Calculated properties

Mn4Sb2O9 (space group P-3c1) / r2SCAN+U / density 5.68 g/cm³ / energy above competing phases 3 meV/atom
Gd4LuO12Sc3 (space group P-1, no. 2) / r2SCAN / volume 14.0 Å³ per atom
HgO6V2 (space group C2/m, no. 12) / r2SCAN+D4 / bulk modulus 69 GPa
Ag2SbY5(102) surface (space group I4/mcm, no. 140) / r2SCAN+rVV10 / work function 3.25 eV
Ba4Ru3O10 (space group Cmce) / r2SCAN / elongation of the equilibrium shape 1.07 / flatness of the equilibrium shape 1.1 / share of the equilibrium shape on its main form of face 33 % / mean surface energy of the equilibrium shape 0.86 J/m² / formation energy of a 5 nm particle -2.059 eV per atom
KTe3YZn (space group Cmcm, no. 63) / HSE06 / calculated band gap 2.08 eV
Cd8S15Te (space group R3, no. 146) / the study of doping limits (r2SCAN+rVV10, against HSE06's band edges) / p-type doping limit above the valence-band top -0.08 eV / n-type doping limit below the conduction-band bottom 1.27 eV
O8Sn5 (space group P21/c, no. 14) / r2SCAN+rVV10 (on a learned potential's structures, which DFT didn't relax again where its forces were small, with any size correction from that potential's own relaxations) / migration barrier for O by vacancies along the easiest path 0.75 eV
As7Be8MnNa7O32Si (space group C2, no. 5) / r2SCAN (remark: the magnetic order is undecided) / largest atomic moment 4.28 μB / magnetisation 0.09 T / lead of parallel spins over the best other order 0.0 meV per magnetic atom
Sn2Ta (space group Fddd, no. 70) / r2SCAN / density 10.36 g/cm³ / energy above competing phases 47 meV/atom / cohesive energy 4.82 eV/atom / states at Fermi level 0.51 per eV per atom
GaNb3O6 (space group P63/mcm, no. 193) / r2SCAN / density 6.50 g/cm³ / energy above competing phases 107 meV/atom / cohesive energy 6.33 eV/atom
Al2Ho3Ni6 (space group Im-3m, no. 229) / r2SCAN (remark: 4f moments left out) / net moment 0.00 μB per atom